Formula; Symmetry; Case; Method; Remark; Lowest principal value of the saddle's elastic dipole less the ground state's orientation average (positive if it expands the crystal) [eV]; Middle principal value of the saddle's elastic dipole less the ground state's orientation average (positive if it expands the crystal) [eV]; Highest principal value of the saddle's elastic dipole less the ground state's orientation average (positive if it expands the crystal) [eV]
fluorite calcium difluoride; -; interstitial O (O_i) diffusion, path: the lowest for long-range travel, charge 0; GGA-PBEsol; "a rival form or path lies close; not checked against measurements"; 1.0; 4.2; 4.7
3C-SiC; F-43m; As migration by the vacancy mechanism, path: the lowest for long-range travel, on Si's site, paired with a vacancy of Si, charge 0; HSE; "a rival form or path lies close; not checked against measurements"; 2.8; 18.0; 24.9
rhombohedral perovskite lanthanum aluminium oxide; -; interstitial Pd (Pd_i) diffusion, path: the lowest for long-range travel, charge +2; r²SCAN; "rough, as the host's stress is far from linear; depends on the cell's size; not checked against measurements"; -9.8; 3.0; 24.1
cubic zinc monosulfide; -; interstitial Pd (Pd_i) diffusion, path: the lowest for long-range travel, charge 0; r²SCAN; not checked against measurements; 0.9; 2.3; 3.5
fcc metallic silver; -; migration of the Pt_Ag–V_Ag pair, path: the lowest for long-range travel; GGA-PBEsol; "a rival form or path lies close; this method missed its lab check"; -0.9; 0.3; 6.8
hafnon (hafnium(IV) silicate); -; interstitial Pt (Pt_i) diffusion, path: the lowest for long-range travel along one line, charge +2; HSE; not checked against measurements; -3.1; 0.6; 2.9
zinc-blende gallium(III) antimonide; -; interstitial B (B_i) diffusion, path: the lowest for long-range travel, charge +1; GGA-PBEsol; "a rival form or path lies close; not checked against measurements"; -1.0; 3.3; 9.3
cubic Sc2O3; Ia-3; Al migration by the vacancy mechanism, path: the lowest for long-range travel, on Sc's site, paired with a vacancy of Sc, charge -3; HSE; "a rival form or path lies close; the pair may not be bound; not checked against measurements"; -8.5; 0.8; 9.1